Simulation summary

(3 0 1)-oriented Au4V surface in #87 / r2SCAN meta-GGA / work function: 4.5 eV
(0001)-oriented Ge3TaTi4 surface in #162 / r2SCAN meta-GGA / work function: 3.2 eV
(0 0 1)-oriented NbRh surface in #10 / r2SCAN meta-GGA / work function: 4.5 eV
LaIr2 in Fd-3m, (311) surface / r2SCAN meta-GGA / work function: 3.3 eV
Ba2Ca2Al15 in R-3m, (0001) surface / DFT (PBEsol) / work function: 3.1 eV
(1 0 0)-oriented pyrite-type O2Ru surface / r2SCAN meta-GGA / work function: 5.2 eV; vs measured: O2Ru (P42/mnm): work function = 4.9 eV
(1 0 1)-oriented FeGa8Sc2 surface in #123 / r2SCAN meta-GGA / work function: 4.0 eV
(1 1 1)-oriented A15 GaMo3 surface / r2SCAN meta-GGA / work function: 4.1 eV
(1 1 1)-oriented B4Ce surface in #127 / r2SCAN+rVV10 / work function: 2.8 eV
Hf3Pd4As4 in Immm, (121) surface / r2SCAN meta-GGA / work function: 4.6 eV
(1 3 2)-oriented IrOSc3 surface in #63 / r2SCAN meta-GGA / work function: 3.2 eV
(0 1 0)-oriented HfMoO4 surface in #65 / r2SCAN+rVV10 / work function: 4.1 eV
(1 1 0)-oriented Ga7Sr8 surface in #198 / r2SCAN meta-GGA / work function: 2.4 eV
YNi6Ge4 in R-3m, (10-17) surface / r2SCAN meta-GGA / work function: 4.2 eV
ScNi in Pm-3m, (110) surface, no spin / r2SCAN meta-GGA / work function: 3.6 eV
(2 1 2)-oriented CdSn2Tb surface in #123 / r2SCAN meta-GGA / work function: 3.9 eV
Pt4Cu3Si in I4/mmm, (114) surface / r2SCAN meta-GGA / work function: 5.2 eV
(1 1 0)-oriented CdNd2Sb4 surface in #115 / r2SCAN+rVV10 / work function: 4.5 eV
(1 2 1)-oriented Ge4Ti5 surface in #62 / r2SCAN meta-GGA / work function: 4.3 eV
B2 MgAg in Pm-3m, (111) surface / r2SCAN meta-GGA / work function: 3.8 eV
(10-11)-oriented GdNi3 surface in #166 / r2SCAN meta-GGA / work function: 3.1 eV
(0 1 0)-oriented RbSn3Te4 surface in #65 / r2SCAN+rVV10 / work function: 4.3 eV
(3 3 1)-oriented HgTlY2 surface in #225 / r2SCAN meta-GGA / work function: 3.5 eV
(2 1 0)-oriented CsCl-type BePd surface / r2SCAN meta-GGA / work function: 4.6 eV